Calculated properties

[r2SCAN meta-GGA] orthorhombic PtPdMg3 (Cmcm): bulk resistivity times mean free path along the axis where the product is largest = 18.8 ×10⁻¹⁶ Ω m²
[r2SCAN meta-GGA] rhombohedral Sn4V6Zr (R-3m): bulk resistivity times mean free path along the axis where the product is largest = 53.7 ×10⁻¹⁶ Ω m², spin polarization of the current = 17 %